Computed values

Compound & Space group & Functional & Calculated energy gap [eV] \\
\hline
Nb$_4$AlSnC$_2$ & P$\bar{6}$m2 & SCAN+rVV10 & 0.00 \\